According to r²SCAN on HSE06 geometries, an O self-interstitial in hexagonal La2O3 (charge state -1, total spin 1/2, point group close to C2h) (remark: this charge is never the stable one) has a net unpaired spin on all lanthanum atoms combined of -0.01 electrons and a net unpaired spin on all oxygen atoms combined of 1.01 electrons.